Calculated properties

When monoclinic (P21/c) ZrO2 with Si on 6.25% of the cation sites (clamped to the polar phase's (001) plane at +3% biaxial strain, in its own lowest orientation, one quasi-random Zr30Si2O64 cell) is calculated with r2SCAN (remark: not checked against measurements), the pseudocubic lattice parameter, shortest axis is 5.133 Å, the intermediate pseudo-cubic cell parameter is 5.211 Å and the length of the longest pseudocubic cell edge is 5.488 Å.